Simulation summary

crystal; system; functional; remark; energy measured from the phase-separated perovskites 0.75 SrTiO3 + 0.25 LaAlO3 [meV per formula unit]
SrTiO3–LaAlO3 perovskite superlattice with (110) orientation; 3 and 1 cation planes in turn, stress-free; GGA-PBEsol; not checked against measurements; 30.6
perovskite (SrTiO3)_4 containing 1 Sr-site La and 1 Ti-site Al; lowest arrangement found, stress-free; GGA-PBEsol; not checked against measurements; 29.1